Simulation summary

| formula | space group | system | functional | remark | result |
|---|---|---|---|---|---|
| gaseous Ti(MeCp)H3 | - | name: trihydrido(methylcyclopentadienyl)titanium | binary-encounter-Bethe (BEB) theory on G0W0 levels//ωB97X-D3(BJ) | not checked against measurements | total electron-impact ionization cross section at 10 eV 0.124 Å²; total electron-impact ionization cross section at 12 eV 1.36 Å²; total electron-impact ionization cross section at 15 eV 3.63 Å²; total electron-impact ionization cross section at 20 eV 8.06 Å²; total electron-impact ionization cross section at 30 eV 14.2 Å²; total electron-impact ionization cross section at 50 eV 18.9 Å² |
| monoclinic HfO2 | P21/c | Y on Hf's site, charge -1 | r²SCAN + T-matrix | not checked against measurements; the defect's scattering is probably a little low; a charged defect's resonance can depend on the cell's size; the host's anharmonic force constants fit less well than usual | lowest resonant phonon-scattering frequency (sharp or broad, from the scattering phase shifts) 8.0 THz |
| bare, unpassivated (110) InP | - | surface P atom (bonded to 3 In, and to C of the adsorbate; 0.2 Å below the adsorbate-free surface's top heavy atom) beside intact adsorbed hexafluoroacetylacetone (enol), coverage 0.68 per nm² | r²SCAN+rVV10 | - | shortest bond length P-In 2.56 Å; longest bond length P-In 2.62 Å; bond length P-C (to the adsorbate) 1.97 Å |
| amorphous TiO2 network | - | one triplet O2 molecule, at one cell's bottleneck, in a ring of 4 Ti and 4 O atoms, centred 1.95 Å from the nearest atom of the undisturbed glass, closest contact O to Ti 2.26 Å, at the transition state | r²SCAN+rVV10 | a learned potential made the glass; bonds of the glass change; the search can miss sites where the gas takes an electron or reacts; the gas is partly an ion, which semilocal DFT favours; a lower path may be missing | Bader charge of the molecule -0.33 e; share of the free molecule's spin that stays on it 0.81; bond length in the molecule 1.278 Å; largest displacement of an atom of the glass 0.48 Å; strain energy of the glass 1.39 eV |